DFT results

1. tetragonal rubidium bismuth arsenide Rb₃Bi₂As₅ (P4₁, no. 76): r2SCAN+rVV10 magnetic moment 0.00 μB per atom
2. rhombohedral lanthanum gallium aluminum oxide La₂GaAlO₆ (R3̄, no. 148): r2SCAN meta-GGA magnetic moment 0.00 μB per atom